First-principles data

crystal, system, functional, remark, result
regular Si-Si bond with added 2 F near the interface of Si4O5N2 on Si(001), 1.0 angstroms inside the silicon from interface 1, r²SCAN, one site in one model; shallow levels aren't counted, equilibrium charge state for any Fermi level position in the Si gap 0.00 e
diamond cubic silicon, "Al–vacancy defect pair (Al_Si–V_Si), charge -1, spin 1, about D3d symmetry, nucleus: Si with 4 Si at 2.36 to 2.39 Å, 4.0 Å from the atom with the most spin, mean of 6 alike", DD-PBE0 on HSE06 geometries, the ground state is unsure, site spin magnetisation (Voronoi-cell integration) 0.012 electrons
α-cristobalite SiO2(101) with 2.4 OSiMe3 and 2.4 OH per nm², "F atom (bonded to Hf; one of 4 alike) of intact adsorbed HfF4, coverage 0.61 per nm²", PBEsol ΔSCF on r2SCAN+rVV10 geometries, not checked against measurements; one of several forms of this termination, F 1s CLS vs. Hf-bonded F in gas-phase HfF4 -2.46 eV
a-HfO2 (6.7 OH/nm²), "reaction O-H* + Hf(MeCp)2Me(OMe) → O-Hf(MeCp)2Me* + MeOH (Hf(MeCp)2Me(OMe) = methoxo(methyl)bis(methylcyclopentadienyl)hafnium) at a full inhibitor layer of trimethoxy(propyl)silane (bound by Si(nPr)(OMe)3 + H* → SiC5H13O2* + CH4O; 2.5 per nm²), surface cell area 1.19 nm², p = 10 Pa", transition-state theory on optB88-vdW//r2SCAN+rVV10, "not checked against measurements; a structure isn't fully relaxed; from a constrained structure, not a true saddle; one patch of a glass that a learned potential made; the final products' energy is unknown; with estimated vibrations", "log10 of the net rate per site in s⁻¹ at 150 °C, ignoring competing reactions -50.0; log10 of the net rate per site in s⁻¹ at 250 °C, ignoring competing reactions -41.2; log10 of the net rate per site in s⁻¹ at 350 °C, ignoring competing reactions -35.2"
a-Al2O3 (7.2 OH/nm²), "reaction O-H* + SiMe(NMe2)3 → O-SiMe(NMe2)2* + HNMe2 (SiMe(NMe2)3 = tris(dimethylamino)(methyl)silane), 1.11 nm² periodic slab model", HSE06-D3(BJ)//r2SCAN+rVV10, r2SCAN+rVV10 missed its lab check on barriers; a higher saddle may lie on the way; one patch of a glass that a learned potential made; the slab has a lower form, energy barrier with respect to the adsorbed state 0.82 eV; ΔETS (vs. separated reactants) -0.28 eV
SiH2 adsorbed on Si-terminated NiSi2(111), -, optB88-vdW//rev-vdW-DF2, the same calculation in rev-vdW-DF2 missed its lab check, "E_f (vs. SiH4(g), H2(g)) -0.25 eV"
H-covered diamond(001)-2×1, "reaction CH3(g) + H* → CH4(g) (abstraction by a radical) at a surface C atom, 1.01 nm² simulation cell", RPBE//r2SCAN+rVV10, not checked against measurements, "reactant adsorption energy (negative if bound) 0.05 eV; ΔE_rxn from the separated reactants to the separated products -0.22 eV; E_rxn with the gaseous product still adsorbed, relative to the separated reactants -0.17 eV; desorption energy of the volatile product -0.05 eV"
7 at.% F-doped silica glass (SiOF) modeled as Si36F8O68, "one Ar atom, energetically preferred site in one glass model, centered 3.35 Å from the nearest atom of the unperturbed network, closest approach Ar–O at 3.36 Å", r2SCAN on r2SCAN+rVV10 geometries, not checked against measurements; the glass is a bond-switching model, "solution energy (relative to the free gas, negative if bound) -0.09 eV"
unsupported 8-cation-layer ZrO2 (110) slab cleaved from the monoclinic P21/c phase, with 3 adsorbed HF per face in a 39 Å² surface unit cell, PBEsol on r2SCAN+rVV10 geometries, not checked against measurements, "surface energy γ (mean of both faces, relative to the crystal and free HF at 0 K) -0.90 J m-2; energy with respect to the bulk monoclinic (P21/c) phase and isolated HF at 0 K -269.2 meV per cation; E_ads per HF on the clean slab (negative if exothermic) -1.818 eV"
gas-phase dissociation Co(CO)(NO)(SMe2) → Co(CO)(SMe2) + NO, -, PBE0-D3(BJ)//ωB97X-D3(BJ), not checked against measurements, 0 K bond dissociation energy 1.97 eV
gaseous GaMe2Et, name: ethyldimethylgallium, PBE0-D3(BJ)//ωB97X-D3(BJ), not checked against measurements; the ion is at best metastable, adiabatic electron affinity (EA_a) -0.11 eV; anion vertical electron detachment energy (VEDE) 0.67 eV
gas-phase DEA reaction InF2Br + e⁻ → InF2⁻ + Br, -, PBE0-D3(BJ)//ωB97X-D3(BJ), not checked against measurements, thermochemical threshold at 0 K 0.02 eV